| Compound | Symmetry | System | Theory | Remark | Result |
|---|---|---|---|---|---|
| Rh3Sn | I4/mmm | Ga-on-Sn substitution, 1 in 8 | r2SCAN | - | DOS near EF (about ±0.4 eV) 1.015 states/eV per atom |
| CdHg3STe3 | Amm2 | Sb-on-Te substitution (next to 4 Hg), 8.33% Sb | r2SCAN | - | theoretical gap between the highest occupied and lowest unoccupied levels 0.000 eV |
| MnRh3Pt | P21/m | - | PET-OMat-S (machine-learned potential) | not the ground state | G_VRH 124.8 GPa; aggregate Young's modulus Y (VRH) 302.9 GPa; Poisson's ratio from the Hill-averaged bulk and shear moduli 0.213; isotropic aggregate VP 5.045 km/s; polycrystalline shear wave velocity 3.046 km/s; Debye temperature from elastic wave velocities 418.1 K |
| Hf2TaSe6 | C2/m | sheet, 2 layers | rev-vdW-DF2 | doubtful | electron work function 5.2 eV |